First-principles data

gaseous SbFBr⁻, singlet, anion of: bromofluoroantimony
functional: B2GP-PLYP-D3(BJ)//ωB97X-D3(BJ)
remark: a ground state's spin is unsure
triplet energy relative to the singlet (without ZPE): 0.01 eV

gas-phase reaction Ta2Br10 → 2 TaBr5
functional: r2SCAN-D4//PBE0-D3(BJ)
remark: not checked against measurements
dissociation enthalpy ΔH_diss at 298 K: 41.8 kJ mol⁻¹

CH3 on the Si(100)-(2×1):Cl surface, one Cl on every dimer atom, intact molecule, surface coverage 0.85 nm^-2
functional: r2SCAN+rVV10
remark: a bond of the surface opens
total Bader charge summed over the adsorbate atoms, net of nuclear charge: -0.63 e
shift in the local vacuum level above the surface upon adsorption: -0.08 eV
unsigned net spin moment of the adsorbate by Hirshfeld population analysis: 0.01 μ_B

HfZrO4 (HZO) [Pc, No. 7], H–Ti defect pair (H_i–Ti_Hf), polar orthorhombic phase, Hf and Zr in alternate (001) planes, charge +1, C1 symmetry, local vibrational mode: the highest of 2, mainly a stretch of O-H
functional: HSE06 at r2SCAN's lattice
harmonic vibrational wavenumber: 3694 cm-1

amorphous InGaZnO4 quenched at 3 K/ps, Ga atom (with a share of the trapped electrons; neighbours O at 1.88, 1.89 and 1.92 Å; nearest metal Ga at 2.60 Å; 1.68 Å from the defect) at an O vacancy holding one H (charge -1; as H on metal; the missing O was bonded to 1 In, 1 Ga and 2 Zn; nearest metals Ga at 1.2 Å, Ga at 1.7 Å, Ga at 2.8 Å, Zn at 3.0 Å and In at 3.3 Å)
functional: HSE06 ΔSCF on r2SCAN geometries
remark: not checked against measurements; a learned potential made the glass; it may ionize in a larger cell; metals trap two of the electrons, and in HSE06 such forms are almost never as stable as charge +1; without the cell's charged background, about 0.2 eV higher per unit of positive charge
XPS chemical shift ΔEb of the Ga 2p level relative to its mean in the defect-free film: -1.01 eV

gaseous RuCl2(OH)⁻, quintet, anion of: dichloro(hydroxo)ruthenium
functional: ωB97X-D3(BJ)
zero-point energy EZP: 0.380 eV
lowest vibrational frequency in the harmonic approximation: 59 cm-1
highest harmonic vibrational frequency: 3886 cm-1

amorphous HfO2 with 6.7 OH per nm², reaction Hf(NMe2)4 → HfC8H24N4(H)* (in which the surface's O-H bond parts, with what it took from the surface in brackets; Hf(NMe2)4 = tetrakis(dimethylamido)hafnium) at a full inhibitor layer of methoxytrimethylsilane (bound by SiMe3(OMe) + H* → SiC3H9* + CH4O; 2.5 per nm²), less one molecule per cell,, 1.19 nm² cell, gas at 10 Pa
functional: transition-state theory on rev-vdW-DF2//r2SCAN+rVV10
remark: not checked against measurements; from a constrained structure, not a true saddle; one patch of a glass that a learned potential made; the product can fall back, so it assumes a further step that takes 1 s; with estimated vibrations
log10 of the site-normalized net reaction rate in s⁻¹ at 150 °C, with competing channels neglected: -9.9
log10 of the site-normalized net reaction rate in s⁻¹ at 250 °C, with competing channels neglected: -12.0
log10 of the site-normalized net reaction rate in s⁻¹ at 350 °C, with competing channels neglected: -13.4

Si dangling bond (backed by two N and one O) near the interface of SiO2 on Si3N4, z = 0.7 Å into amorphous Si3N4, with z = 0 at interface 2
functional: DFT-HSE06
remark: one site in one model; its depth differs with its charge
net spin magnetic moment in charge state +1: 0.00 μ_B
d_min of the Si atom (bond to O, q = +1): 1.589 Å
atomic charge of Si in the intrinsic atomic orbital basis, charge state +1: 1.56 e

clean TiN (100) facet, reaction pyrrole → C4H4N* + H* (by C-H scission, on the surface's metal atoms), 1.16 nm² supercell, gas pressure 10 Pa
functional: transition-state theory on r2SCAN+rVV10
remark: this method missed its lab check on sticking probabilities; assumes that the H is carried off; with estimated vibrations
log10 of the site-normalized net reaction rate in s⁻¹ at 150 °C, with competing channels neglected: -8.1
log10 of the site-normalized net reaction rate in s⁻¹ at 250 °C, with competing channels neglected: -6.4
log10 of the site-normalized net reaction rate in s⁻¹ at 350 °C, with competing channels neglected: -5.2
log10 of the site-normalized net reaction rate in s⁻¹ at 450 °C, with competing channels neglected: -4.4

isolated system of one neutral indium atom and one neutral tellurium atom, b = 0 trajectory on the lowest electronic state found, as a function of relative translational energy
functional: scalar-relativistic ωB97M-V
remark: not checked against measurements
minimum interatomic separation R_min in a collision at 1 eV: 2.034 Å
minimum interatomic separation R_min in a collision at 3 eV: 1.942 Å
minimum interatomic separation R_min in a collision at 10 eV: 1.758 Å
minimum interatomic separation R_min in a collision at 30 eV: 1.524 Å
minimum interatomic separation R_min in a collision at 100 eV: 1.242 Å
minimum interatomic separation R_min in a collision at 300 eV: 0.996 Å

gaseous Al(NH2)3, name: triamidoaluminium
functional: PBE0-D3(BJ)//ωB97X-D3(BJ)
vertical IP: 8.83 eV

orthorhombic copper monoselenide, r2SCAN-optimized geometry with lattice parameters a < b < c
functional: r2SCAN + spin-orbit coupling + Boltzmann transport with a constant mean free path
remark: the same calculation in r2SCAN missed its lab check; a component's sign depends on the scattering that is assumed; so anisotropic that a polycrystal's value can lie far from the mean
ordinary Hall coefficient for B ∥ a and ωcτ ≪ 1 at 295 K (RH < 0 for electrons): 1.24 ×10⁻¹⁰ m³/C
ordinary Hall coefficient R0 at 295 K in a weak field parallel to b (negative for electron-like carriers): 8.19 ×10⁻¹⁰ m³/C
weak-field ordinary Hall constant at 295 K for a c-axis field (positive if hole-like): 7.68 ×10⁻¹⁰ m³/C
ordinary Hall effect (OHE) coefficient averaged over orientations at 295 K (weak field, negative for electrons): 5.70 ×10⁻¹⁰ m³/C

amorphous In-Ga-Zn-O (In:Ga:Zn = 2:1:1), O atom (bonded to 1 In, 1 Ga and 1 Zn; 2.80 Å from the defect) at an O vacancy holding one H (charge +1; as H on metal; the missing O was bonded to 3 In and 1 Ga; nearest metals In at 2.0 Å, Ga at 2.0 Å, In at 2.7 Å, In at 3.3 Å and Ga at 3.6 Å)
functional: DFT-r2SCAN
remark: not checked against measurements; a learned potential made the glass; without the cell's charged background, about 0.2 eV higher per unit of positive charge; with the core hole its sign may differ
O 1s binding energy shift in the initial-state approximation, relative to the O mean in the pristine film: -0.25 eV
initial-state contribution to the O 1s binding energy shift, referenced to the same atom with no defect present: 0.03 eV

low-cristobalite SiO2 (101) facet terminated by single silanols at 4.9/nm², O atom (in a molecule with no bond to the surface; bonded to C; accepting 2 H bonds from O) of intact adsorbed EtCOOH, adsorbed at an areal density of 0.61/nm²
functional: r2SCAN on r2SCAN+rVV10 geometries
O Bader charge (ground state): -1.24 e
Bader charge of O with the core hole (hole charge included): -0.70 e
screening electrons gained by the adsorbate with the core hole (Bader count, which overstates charge transfer): 0.10

a-InGaO (In:Ga = 2:1), O atom (bonded to 3 In; 2.85 Å from the defect) at an O vacancy (charge 0; the missing O was bonded to 1 In and 2 Ga; nearest metals Ga at 2.0 Å, In at 2.1 Å, Ga at 2.3 Å, In at 2.4 Å and In at 3.2 Å)
functional: DFT-r2SCAN
remark: such values missed their lab check; a learned potential made the glass
¹⁷O QCC (C_Q): -2.19 MHz
quadrupolar asymmetry: 0.82

reaction Ru(PhEt)(chd)* + O* → Ru(cyclo[CH2CHCHCHCHCH])(PhEt)* + OH* on Ru(10-15), PhEt: ethylbenzene, chd: 1,3-cyclohexadiene
functional: harmonic transition-state theory on rev-vdW-DF2
remark: this method missed its lab check on barriers; a bond is so stretched that an adsorbate may be little more than its pieces; the barrier may be far too high, as the path may not begin at the reactant's lowest pose
log10 of the forward rate constant in site⁻¹ s⁻¹ at 200 °C and unit coverages: -1.2
log10 of the forward rate constant in site⁻¹ s⁻¹ at 300 °C and unit coverages: 1.3
log10 of the forward rate constant in site⁻¹ s⁻¹ at 400 °C and unit coverages: 3.0

amorphous In-Ga-Zn-O (In:Ga:Zn = 4:1:1), O atom (bonded to 3 In and 1 Ga; 3.33 Å from the defect) at an O vacancy (charge +2; the missing O was bonded to 2 In and 2 Zn; nearest metals In at 2.0 Å, Zn at 2.4 Å, In at 2.7 Å, Zn at 2.8 Å and In at 3.4 Å)
functional: DFT-r2SCAN
remark: such values missed their lab check; a learned potential made the glass; includes a lasting rearrangement of the glass; the sign means little, as η is near 1
¹⁷O QCC (C_Q): 2.74 MHz
quadrupolar asymmetry: 0.90

interstitial O in amorphous In-Ga oxide (In:Ga = 1:5), at a site where it rests at charge 0 as a peroxide ion, with O bonded to Ga at 1.97 Å, Ga at 2.01 Å, and O bonded to Ga at 1.95 Å, In at 2.23 Å
functional: HISS
remark: a learned potential made the glass; not checked against measurements, and a related check on crystals missed; a single hole may be bound too weakly; one site in one model
effective correlation energy U_eff: -1.02 eV

gas-phase dissociative electron attachment e⁻ + Ti(vinyl)Cl3 → TiCl3 + C2H3⁻
functional: ωB97M-V//ωB97X-D3(BJ)
remark: not checked against measurements; unsure, as CCSD(T) disagrees
thermochemical reaction threshold ΔE(0 K): 1.70 eV

pristine W(100), one impact of a neutral 15 eV He atom, perpendicular impact on a slab at 0 K, lateral offsets of 1.16 and 1.63 Å from two uppermost W atoms, depth positive below the highest host atom and negative above
functional: r2SCAN molecular dynamics
remark: one trajectory, not a mean
potential energy change at 58.7 fs: 2.28 eV
potential energy change at 103.3 fs: 3.04 eV
potential energy change at 145.3 fs: 2.98 eV

ion-pair production in the gas phase (e + CF3OCH3 → CH3OCF2⁺ + F⁻ + e), parent molecule: methyl trifluoromethyl ether
functional: r2SCAN-D4//ωB97X-D3(BJ)
remark: not checked against measurements
thermochemical reaction threshold ΔE(0 K): 9.31 eV

the gas-phase protolysis MoOF4 + HCOOH → MoO(HCOO)F3 + HF
functional: PBE0-D3(BJ)//ωB97X-D3(BJ)
remark: the same calculation in ωB97M-V missed its lab check on transition metals' reaction enthalpies
enthalpy of reaction at 298 K: 22.5 kJ mol⁻¹

Ta→Rh substitution (Ta in place of Rh) at the Σ3 (112)[1-10] symmetric tilt GB in CsCl-structure RhAl, A = 0.87 nm² per solute
functional: DFT-PBEsol
remark: not checked against measurements
Rice-Wang change in work of separation per solute atom, solute left in its as-cleaved position (negative if embrittling): 0.66 eV

the gas-phase dissociative ionization e⁻ + GaMe3(PH3) → GaMe2(PH3)⁺ + CH3 + 2 e⁻
functional: PBE0-D3(BJ)//ωB97X-D3(BJ)
remark: not checked against measurements
thermochemical reaction threshold ΔE(0 K): 8.32 eV